formula, symmetry, case, theory, remark, result
"aqueous conversion of [SiO(C2H5O2)(OH)2]⁻ (tetrahedral, singlet, ligand bound by 1 alcohol O, protonated at alcohol O) to [Si(C2H5O2)(OH)4]⁻ (trigonal bipyramidal, singlet, ligand bound by 1 alcohol O, protonated at alcohol O)", -, "balanced by liquid water; ligand, in any protonation state: ethylene glycol", PBE0-D3(BJ)/SMD//B3LYP-D4 with no outer waters, not checked against measurements, standard Gibbs energy change at 25 °C 25.9 kJ/mol
gas-phase bond cleavage in TeHCl⁻ yielding TeCl + H⁻, -, -, ωB97M-V//ωB97X-D3(BJ), not checked against measurements, dissociation energy at 0 K 3.48 eV
clean Ru(0001) surface, -, "reaction Hf(NMe2)4 → Hf(NMe2)3* + NMe2* (Hf(NMe2)4 = tetrakis(dimethylamido)hafnium) at a full inhibitor layer of pivalic acid (bound by tBuCOOH → C5H9O2* + ½ H2; 3.8 per nm²), less one molecule per cell,, cell footprint 1.57 nm²", optB88-vdW//r2SCAN+rVV10, "not checked against measurements; from a constrained structure, not a true saddle; the inhibitors move aside, over an unknown barrier", "transition-state energy (relative to the separated reactants) 2.80 eV; activation barrier (from the adsorbed state) 4.07 eV; shift of the transition-state energy by the inhibitor (inhibited less uninhibited surface, each at its best site) 5.36 eV"
layer of (001)-oriented m-HfO₂ with an amorphous SiO₂ underlayer, -, "interstitial H (charge +1; 4.8 Å into the monoclinic HfO2 from the interface; nearest its centre are H at 0.0 Å, O at 1.0 Å and O at 2.2 Å) in a stack", PBEsol on HSE06 geometries, atoms' shifts narrowly missed their lab check; one small model of the interface, "initial-state O 1s binding-energy shift caused by the defect (one atom 1.0 Å from the defect's centre) 1.58 eV; initial-state O 1s binding-energy shift caused by the defect (one atom 2.2 Å from the defect's centre) 0.26 eV; initial-state O 1s binding-energy shift caused by the defect (mean over 2 atoms 2.3 Å from the defect's centre) 0.23 eV; initial-state Hf 4f binding-energy shift caused by the defect (one atom 2.5 Å from the defect's centre, the lower in value of 2 sorts there) 0.26 eV; initial-state Hf 4f binding-energy shift caused by the defect (one atom 2.5 Å from the defect's centre, the higher in value of 2 sorts there) 0.36 eV; initial-state Hf 4f binding-energy shift caused by the defect (one atom 2.6 Å from the defect's centre) 0.15 eV"
interstitial hydrogen near the interfaces of a HfO₂/SiO₂ bilayer dielectric on Si(110), -, "2.7 Å into the amorphous SiO2 from interface 4, the lower (110) face of Si against SiO2, bonded to 1 O at charge +1, bonded to 1 H at charge -1", HISS, one site in one model; a metastable level in HSE06; the defect moves or rebonds away from this site; the same calculation in HSE06 missed its lab check, transition level above valence band of Si (0/-1) 1.17 eV
Cl on O's site in amorphous In-Ga-Zn oxide (In:Ga:Zn = 1:3:2), -, "mean over sites, Fermi level at the conduction band minimum, against ½Cl2 and ½O2", DFT-HSE06, a learned potential made the glass; not checked against measurements, formation energy (charge +1) 2.56 eV
gaseous NiHCl, -, name: chlorohydridonickel, binary-encounter-Bethe (BEB) theory on Hartree-Fock orbitals with an ωB97M-V threshold, not checked against measurements; Hartree-Fock's electronic state may differ from DFT's, total electron-impact ionization cross section at 12 eV 0.0656 Å²; total electron-impact ionization cross section at 15 eV 1.06 Å²; total electron-impact ionization cross section at 20 eV 2.63 Å²; total electron-impact ionization cross section at 30 eV 4.67 Å²; total electron-impact ionization cross section at 50 eV 6.29 Å²; total electron-impact ionization cross section at 70 eV 6.60 Å²
gas-phase reaction MoCpEt(CO)3 → MoEt(CO)3 + Cp, -, -, a collision-limit estimate on CCSD(T)//PBE0-D3(BJ), not checked against measurements, log10 of an upper bound on the high-pressure rate constant in s⁻¹ (200 °C) -23.6; log10 of an upper bound on the high-pressure rate constant in s⁻¹ (300 °C) -15.8; log10 of an upper bound on the high-pressure rate constant in s⁻¹ (400 °C) -10.4
Cu (copper), Fm3̄m, "W solute substituting for Cu at the edge dislocation with Burgers vector 1/2⟨110⟩, b = 1/2⟨110⟩, line direction ⟨112⟩, slip plane (111), defect spacing of 8.7 Å along the line", DFT-PBEsol, -, distance from W to its nearest atom (in the bulk) 2.56 Å; Löwdin charge of W (in the bulk) -0.59 e
the aqueous reaction H2O + GeHF2(SiH3) → GeHF2(OH) + SiH4, -, "undissociated molecules at 1 mol/L in pure water, no explicit solvent", PBE0-D3(BJ)/SMD//B3LYP-D4, checked against only a few measurements, Gibbs energy of reaction at 25 °C -20.8 kJ/mol
MoCl₄_ads + Si(CH₃)₃_ads → MoCl₃_ads + SiCl(CH₃)₃_ads over Mo(110), -, -, r2SCAN+rVV10//rev-vdW-DF2, this method puts whole depositions too far uphill, reaction energy (each species adsorbed separately) 2.06 eV
O vacancy in amorphous In–Zn–O with a cation ratio In:Zn of 1:3, -, "number of atoms: 153, sample index: 4, Fermi level: CBM, reference: ½O₂", HISS, a learned potential made the glass; not checked against measurements, lowest formation energy plus long-range migration barrier (charge +2) 4.31 eV
amorphous 1:2:1 indium-gallium-zinc oxide, -, "O atom (bonded to 3 Ga; 2.80 Å from the defect) at interstitial H (charge -1; as a hydroxyl; nearest metals Ga at 2.5 Å, Ga at 2.6 Å, Ga at 2.6 Å, In at 2.7 Å and Ga at 3.4 Å)", DFT-r2SCAN, "such values missed their lab check; a learned potential made the glass; metals trap two of the electrons, and in HSE06 such forms are almost never as stable as charge +1; includes a lasting rearrangement of the glass", quadrupole coupling C_Q of ¹⁷O 4.27 MHz; field-gradient asymmetry η 0.65
gaseous Si(CF3)Cl, -, name: chloro(trifluoromethyl)silicon, PBE0-D3(BJ)//ωB97X-D3(BJ), this method's mean absolute error is over its lab check's limit, adiabatic electron affinity 1.86 eV
hexagonal gallium nitride, -, "nitrogen-on-gallium antisite defect (NGa), spin-polarized, total moment 1 μB at charge state +1 and 0 μB at charge state 0", r2SCAN + one-dimensional multiphonon theory with HSE06 coupling, "from an extrapolated curve; other routes probably dominate; such values missed their lab check badly, and real capture can be far faster", direct multiphonon capture cross-section at 300 K (hole capture at charge 0) 6.8e-20 cm²
"lanthanum-doped HfO₂ in the polar Pca2_1 phase, La on 6.25% of cation sites with compensating V_O on 1.56% of O sites", -, "film orientation (001), +3% biaxial strain, Hf₃₀La₂O₆₃ simulation cell, one quasi-random structure", r2SCAN+rVV10, -, effective coordination number of La 6.5; mean bond length of La 2.415 Å; effective coordination number of Hf 6.3; mean bond length of Hf 2.135 Å; effective coordination number of O 3.1; mean bond length of O 2.142 Å
Si-Ge bond breaking by F⁻(aq) in SiGe modeled as a SiHF₂-GeH₃ cluster, -, "3 extra explicit H2O, [etchant] = 1 M, associative pathway", DLPNO-CCSD(T)/CBS//B3LYP-D4 plus ωB97M-V/SMD solvation, this method missed its lab check, "Gibbs energy of the reactant complex relative to the separated reactants (25 °C) 49.3 kJ/mol; Gibbs energy of the first intermediate relative to the separated reactants (adduct, 25 °C) -9.1 kJ/mol; Gibbs energy of the second intermediate relative to the separated reactants (adduct, 25 °C) 26.1 kJ/mol; Gibbs energy of the third transition state relative to the separated reactants (Si-Ge breaks, 25 °C) 35.2 kJ/mol; Gibbs energy of the third intermediate relative to the separated reactants (with the bond broken and a new group on the center, 25 °C) 14.8 kJ/mol; Gibbs energy of the product complex relative to the separated reactants (25 °C) -113.4 kJ/mol"
gaseous ZrCl(NH2), -, name: amidochlorozirconium, r2SCAN-D4//ωB97X-D3(BJ), "the singlet is spin-contaminated, so the true gap may differ much; a ground state's spin is unsure", electronic energy of the singlet relative to the triplet 0.12 eV
"ZnEt2 adsorbed on chlorinated monoclinic HfO2(-111), with 2.3 terminal Cl and 6.9 bridging Cl per nm²", -, "coverage 0.76 per nm², intact", r2SCAN+rVV10, -, net Bader charge on the adsorbate 0.01 e; vacuum level shift on adsorption 0.02 eV
4H-silicon carbide, -, "phosphorus–hydrogen complex (P_{Si}–Hᵢ), cubic-like Si lattice site (k), N↑ − N↓ = 0 at charge +2 and 1 at charge +1 (moments in μB), local-minimum but not lowest-energy structure at charge +1", DFT-HSE06, one charge is never the lowest (negative U); it has rearranged away from the named sites; the pair isn't bound at some charges, mass-weighted displacement ΔQ between the charge states (+2/+1) 3.19 amu^½ Å; largest displacement of an atom between the charge states (+2/+1) 0.92 Å
outward diffusion of B at the Pt(111) surface, -, "2.1 B atoms/nm², from its most stable site up to 2.15 Å deep to that on the surface", BEEF-vdW + harmonic transition-state theory on rescaled rev-vdW-DF2 geometries and vibrations, not checked against measurements, log10 of the rate constant in s⁻¹ (200 °C) 6.3; log10 of the rate constant in s⁻¹ (300 °C) 7.6; log10 of the rate constant in s⁻¹ (400 °C) 8.5
anatase titanium dioxide, -, "aluminum substitutional on titanium (AlTi), charge +1, spin 1, about Cs symmetry, nucleus: O with 1 Al at 1.98 Å and 2 Ti at 2.10 to 2.28 Å, with the most spin, mean of 2 alike", DFT-HSE06, "a lower, rearranged state exists", isotropic ¹⁷O hyperfine coupling a -24.8 MHz; axial ¹⁷O hyperfine coupling b (A∥ = a + 2b) -64.7 MHz; quadrupole coupling eQVzz/h of ¹⁷O -14.1 MHz; field-gradient asymmetry η 0.22; net spin on the atom (in its Voronoi cell) 0.878 electrons; net s spin on the atom (in its PAW sphere) 0.013 electrons
"tetragonal (P42/nmc) ZrO₂ co-doped with Al on 3.12% and Ga on 3.12% of the cation sites, with compensating vacancies on 1.56% of the O sites", -, "zero external stress, random alloy modelled by one Zr₃₀AlGaO₆₃ SQS", DFT-HSE06, the same calculation in r2SCAN+rVV10 missed its lab check, mean static permittivity (at fixed strain) 45.5; lowest principal static permittivity (at fixed strain) 19.1; middle principal static permittivity (at fixed strain) 47.6; highest principal static permittivity (at fixed strain) 69.9
an adlayer of atomic P on Ni-terminated δ-Ni2Si(100) (axes b < a < c), -, 1.05 nm² cell, r2SCAN+rVV10//rev-vdW-DF2, not checked against measurements, "mean formation energy per adsorbate (1.0 per nm², against PH3(g) and H2(g)) -1.37 eV; mean formation energy per adsorbate (3.8 per nm², against PH3(g) and H2(g)) -1.24 eV; mean formation energy per adsorbate (5.7 per nm², against PH3(g) and H2(g)) -1.14 eV; mean formation energy per adsorbate (7.6 per nm², against PH3(g) and H2(g)) -1.00 eV; mean formation energy per adsorbate (9.6 per nm², against PH3(g) and H2(g)) -0.90 eV; mean formation energy per adsorbate (13.4 per nm², against PH3(g) and H2(g)) -0.66 eV"